orthorhombic ordered Cs₂AuAs₀.₅Sb₀.₅ in Amm2, neutral arsenic-on-antimony antisite defect, supercell of 32 atoms
functional: r2SCAN
calculated widest gap in the density of states around EF: 1.197 eV
calculated E_gap (HOMO-LUMO): 1.197 eV

monoclinic FeCr₂Se₄(110) surface in C2/m, 6.8 Å thick film
functional: LDA
net magnetization: 1.01 μ_B/atom

B-type Lu₂O₃(100) surface, 4.5 Å thick film
functional: HISS
conduction band minimum below the vacuum level: 1.88 eV
expt.: Lu2O3 (Ia-3): electron affinity 2 eV

Hf4InTe8 in R-3m, neutral Te interstitial, 52-atom cell, from the pure elements
functional: PET-OMAD-S (machine-learned potential)
ΔEf: 1.12 eV

hexagonal Pt₃In₂ in P6₃/mmc, strontium on the indium site (site 1 of 3), 1 of 16 replaced
functional: r2SCAN
density of states within about 0.4 eV of the Fermi energy: 0.239 states/eV per atom

monoclinic Fe₂IrRh₆(001) surface in C2/m, 19.3 Å thick film
functional: r2SCAN
WF: 4.97 eV

orthorhombic Fr₂Se₃(110) surface in Cmc2₁, 13.0 Å thick film
functional: HSE06
calculated energy gap: 2.01 eV

orthorhombic Sc₃Co₂Si₃ in Cmcm, zinc on the silicon site (next to 3 Co, 5 Sc and 1 Si), 1 of 18 replaced
functional: HSE06
substitution energy: 1.67 eV

MgMn2Rh3 in P4/mmm, (110) surface, 8.5 Å film
functional: PBEsol
net magnetization: 1.27 μ_B/atom

monoclinic Cu₄ZrSnS₆ in Cm
functional: PET-MAD-S 1.6 (machine-learned potential)
remark: doubtful: the cell and its end members may not have kept one structure
ΔE_mix vs. Imm2 Cu₂SnS₃ and Imm2 Cu₂ZrS₃: 44.67 meV atom⁻¹

tetragonal Mg₄AuCu in I422
functional: r2SCAN
density of states within about 0.4 eV of the Fermi energy: 0.339 states/eV per atom

monoclinic Pd₂Au₂Ag₃(110) surface in C2/m, 11.0 Å thick film
functional: r2SCAN
γ_surf: 1.39 J m-2